Simulation summary

formula & space group & case & expt. & method & result \\
\hline
NaScSnN2 & P63mc & - & - & r2SCAN+rVV10 & density 4.65 g/cm³; energy above competing phases 181 meV/atom; cohesive energy 4.54 eV/atom \\
TlYZnS3 & Cmcm, #63 & - & - & DFT (r2SCAN) & density 5.08 g/cm³; energy above competing phases 47 meV/atom; cohesive energy 4.19 eV/atom \\
silicon dioxide (SiO2) & P-1, #2 & - & SiO2 (amorphous, fused quartz fiber): density = 2.2 g/cm³; SiO2 (α-quartz, P3221): cohesive energy = 1859 kJ/mol (298 K, enthalpy of atomisation from thermochemical data) & r2SCAN+rVV10 & density 1.97 g/cm³; energy above competing phases 48 meV/atom; cohesive energy 6.51 eV/atom \\
Bi2MgTe4 & C2/m, #12 & - & - & r2SCAN+rVV10 & density 6.74 g/cm³; energy above competing phases 19 meV/atom; cohesive energy 2.88 eV/atom \\
In3AsSe3 & Pmn21 & - & - & r2SCAN+rVV10 & density 5.34 g/cm³; energy above competing phases 18 meV/atom; cohesive energy 3.30 eV/atom \\
BaLa5Hf12N18 & C2/m & - & - & DFT (r2SCAN) & density 10.99 g/cm³; energy above competing phases 18 meV/atom; cohesive energy 6.92 eV/atom; states at Fermi level 0.25 per eV per atom \\
Zn5O2(PO4)2 & I-42d, #122 & - & - & r2SCAN+rVV10 & density 4.28 g/cm³; energy above competing phases 62 meV/atom; cohesive energy 4.55 eV/atom \\
Ru8Al16H & Pmm2, #25 & spin-unpolarized & - & DFT (r2SCAN) & density 6.19 g/cm³; cohesive energy 5.08 eV/atom; states at Fermi level 0.362 per eV per atom \\